Q: What does AM05 give for Ba2CN2H2 (space group P-3m1)?
A: The bulk modulus B_0 is 41 GPa.

Task: estimate the DFT (PBEsol) result for hexagonal sodium scandium telluride (NaScTe2) (space group P6_3/mmc).
Answer: bulk modulus B_0 36 GPa

Task: estimate the DFT (PBEsol) result for cubic LiHfPtGa intermetallic (space group F-43m).
Answer: bulk modulus B_0 150 GPa

Q: What does GFN1-xTB (tight binding) give for tetragonal SiGe7 (space group P-4m2)?
A: The bulk modulus B_0 is 70 GPa.